## Pt(111) deposited on Ga-terminated 211 MAX-type Ti2GaC(0001)
r2SCAN+rVV10 results
metal–substrate distance: 2.09 Å

## In(101) on In2O3(11−20) (corundum structure)
r2SCAN+rVV10 results
metal–substrate distance: 2.17 Å

## Ir(111) deposited on tugarinovite-type WO2(100)
r2SCAN+rVV10 results
metal–substrate distance: 1.99 Å

## Pd(001) deposited on wolframite-type InTaO4(−111)
r2SCAN+rVV10 results
metal–substrate distance: 1.66 Å

## Fe(110) deposited on MnP-type NiSi(011)
r2SCAN+rVV10 results
metal–substrate distance: 0.86 Å

## Cu3Au(111) deposited on ZrO2(210) (polar orthorhombic hafnia type)
r2SCAN+rVV10 results
metal–substrate distance: 1.98 Å

## Ru(0001) deposited on ζ-Fe2N-type Mo2C(111)
r2SCAN+rVV10 results
metal–substrate distance: 1.60 Å

## Pb(001) deposited on C(0001) (graphite type)
r2SCAN+rVV10 results
metal–substrate distance: 3.61 Å

## Ir(111) on HfSiO4(101) (zircon structure)
r2SCAN+rVV10 results
metal–substrate distance: 2.32 Å

## Mo(110) deposited on ZrO2(111) (baddeleyite type)
r2SCAN+rVV10 results
metal–substrate distance: 1.45 Å

## Ni(111) deposited on scheelite-type CaWO4(001)
r2SCAN+rVV10 results
metal–substrate distance: 1.70 Å

## Au(111) on ScN(001) (rock salt structure)
r2SCAN+rVV10 results
metal–substrate distance: 2.75 Å

## Y(0001) deposited on Ti-terminated 211 MAX-type Ti2AlN(0001)
r2SCAN+rVV10 results
metal–substrate distance: 2.76 Å

## Mo(110) deposited on SnO2-terminated cubic perovskite-type BaSnO3(001)
r2SCAN+rVV10 results
metal–substrate distance: 1.27 Å

## Fe(110) deposited on β-NaFeO2-type LiGaO2(010)
r2SCAN+rVV10 results
metal–substrate distance: 1.38 Å

## Ir(001) deposited on Ta-terminated CuAl2-type Ta2B(001)
r2SCAN+rVV10 results
metal–substrate distance: 2.17 Å

## Ba(110) deposited on TaN(10−10) (tungsten carbide type)
r2SCAN+rVV10 results
metal–substrate distance: 2.44 Å

## Ta(110) deposited on In2O3(110) (bixbyite type)
r2SCAN+rVV10 results
metal–substrate distance: 1.22 Å

## Nb(110) on TiSi2(111) (C49 structure)
r2SCAN+rVV10 results
metal–substrate distance: 1.51 Å

## Pd(111) deposited on fluorite-type PbF2(110)
r2SCAN+rVV10 results
metal–substrate distance: 2.48 Å

## Au(111) deposited on TiSi-terminated Mn5Si3-type Ti5Si3(10−11)
r2SCAN+rVV10 results
metal–substrate distance: 1.26 Å

## Rh(001) deposited on fluorite-type ThO2(110)
r2SCAN+rVV10 results
metal–substrate distance: 2.20 Å

## Ir(111) deposited on rutile-type MgF2(100)
r2SCAN+rVV10 results
metal–substrate distance: 2.87 Å

## Ga(010) deposited on wurtzite-type GaN(10−10)
r2SCAN+rVV10 results
metal–substrate distance: 2.00 Å